DFT results

isolated slab with 4 metal-atom layers built from bulk P21/c HfO2 in the (001) orientation, double-sided H2O adsorption, 2 per side per 26 Å² cell
functional: r²SCAN+rVV10
remark: not checked against measurements
avg. cation Bader charge, cation layer no. 1 from surface, avg. of both faces: 2.65 e
avg. cation Bader charge, cation layer no. 2 from surface, avg. of both faces: 2.65 e